Calculated properties

Formula & Symmetry & System & Theory & Remark & Result \\
\hline
α-cristobalite SiO$_2$(101) with 4.9 Q³ silanols/nm² & - & O atom (in C9H17HfN2O3; bonded to H and O; donating an H bond to O) of the adsorbed product of the step O-Hf(C5H5)(NMe2)2* + O3 → O-Hf(C5H5)(NMe2)(NMeCH2-OOOH)* (earlier: HfCp(NMe2)3 binds at O-H and loses NMe2 as HNMe2), adsorption density 0.61 nm⁻² & r2SCAN ΔSCF on r2SCAN+rVV10 geometries & its lab check passed, but had no case like this; the product may have lower forms; less sure, as electrons probably drifted into a level that the hole pulls down & O 1s XPS binding energy referred to the vacuum level of the surface before adsorption and calibrated to a single measured peak 539.11 eV; O 1s chemical shift referenced to the substrate's own O 1s line 1.14 eV; final-state component of the O 1s CLS (referenced to the substrate line) -0.25 eV \\
molybdenum (Mo) & Im$\bar{3}$m & random distribution of interstitial boron, defect-to-lattice-site ratio 3.0:100 & DFT-PBEsol & - & atomic RMSD from ideal lattice sites 0.12 Å; largest principal strain against the perfect crystal at equal volume (in any cell, uncertain by up to 2 points) 0.5 %; average CN (interstitial–Mo) 6 \\
N on O's site in amorphous InGaZnO4 of low density (5.53 g/cm³) & - & at an O site originally bonded to Zn at 1.82 Å, Ga at 1.90 Å, In at 2.21 Å, In at 2.49 Å & DD-PBE0 & a learned potential made the glass; not checked against measurements, and a related check on crystals missed; one site in one model & E$_{CBM}$ - E(+/-) 2.01 eV; E(+/-) - E$_{VBM}$ 1.51 eV \\
aminated monoclinic HfO2(001), with 3.8 bridging NH2 and 3.8 bridging OH per nm², after replacing 2.8 NH2 per nm² by Cl & - & 1.05 nm² cell & r2SCAN+rVV10 & a rebuilt layer, which a real surface needn't reach; from a provisional projection; the starting surface has a lower form & average Hf-O back-bond ICOHP before surface modification (bonds that stay intact, surface Hf that receives 1 added Cl) -5.20 eV; post-modification mean ICOHP of surviving back bonds to O at surface Hf bonded to 1 added Cl -4.99 eV \\
rock salt ZnO with Mg on 4.17% of the cation sites & - & stress-free, one quasi-random Zn46Mg2O48 cell & HSE06 on r2SCAN+rVV10 geometries & the same calculation in r2SCAN+rVV10 missed its lab check & relative energy with respect to the wurtzite phase 245.4 meV per formula unit \\
ZnCl adsorbed on W(110) & - & - & optB88-vdW//rev-vdW-DF2 & the same calculation in rev-vdW-DF2 missed its lab check & formation energy, ΔE$_{form}$, using solid Zn, HCl gas and H$_2$ gas as references -1.92 eV \\
Cl/β-Si$_3$N$_4$(10$\bar{1}$0) (6.0 adatoms per nm² on the initially bare surface) & - & cell area 1.32 nm² & r2SCAN+rVV10 & a rebuilt layer, which a real surface needn't reach & highest occupied energy level in the top half of the slab with respect to vacuum -6.37 eV; lowest unoccupied state in the upper half of the slab, referenced to the vacuum level -3.23 eV \\
loss of one W atom from W(C$_6$H$_6$) to give C$_6$H$_6$ in the gas phase & - & - & ωB97M-V//ωB97X-D3(BJ) & not checked against measurements; a ground state's spin is unsure & BDE at 0 K 1.95 eV \\
adsorbed H on the (2×1)-reconstructed Si(100) surface with each dimer atom capped by one F & - & 0.85/nm² coverage & HSE06-D3//r2SCAN+rVV10 & not checked against measurements; a bond of the surface opens & binding energy to the surface (negative if bound) -1.37 eV; adsorption energy referenced to half a gas-phase H$_2$ molecule 0.89 eV \\
(0001) surface of fluorinated α-Al$_2$O$_3$, 10.2 F atoms/nm² & - & reaction AlI2* + F* + HI(g) → AlI3* + HF(g) at a top Al atom (originally bonded to 3 F and 3 O), reconstructed surface, 1.37 nm² cell & RPBE//r2SCAN+rVV10 & not checked against measurements; a state may be metastable; the starting site has a lower form; the surface has many rebuilt forms, and lower ones may exist & reaction energy of the ligand uptake step 1.52 eV \\
thermal Ru ALD on Ru(10$\bar{1}$5) using Ru(C$_6$H$_6$)(chd) followed by CH$_3$OH & - & doses: 10 Pa for 2 s then 100 Pa for 10 s, with 5 s purges, chd: 1,3-cyclohexadiene & a mean-field microkinetic model on RPBE//rev-vdW-DF2 (worse than guessing on published processes) & this model missed its lab check; every site acts as a step edge in the model; the precursor already loosens a ligand as it lands; the model has no sink for the precursor's carbon, so any that stays limits growth; no growth of Ru, with solid C favoured; that may be false, as this functional puts deposition too far uphill & net Ru deposition per ALD cycle at 100 °C 0.00 atoms/nm²; net Ru deposition per ALD cycle at 300 °C 0.00 atoms/nm²; net Ru deposition per ALD cycle at 400 °C 0.00 atoms/nm² \\
bare (001) surface of C54-TiSi$_2$ & - & surface Ti atom (bonded to 8 Si, and to O of the adsorbate; level with the adsorbate-free surface's top heavy atom) beside intact adsorbed iPrOH, adsorption density 0.64 nm⁻² & r2SCAN+rVV10 & the thin slab distorts; the surface is metastable, as it has a lower form & Ti-Si bond length (min) 2.58 Å; longest Ti-Si bond distance 2.89 Å; surface–adsorbate Ti–O bond length 2.12 Å \\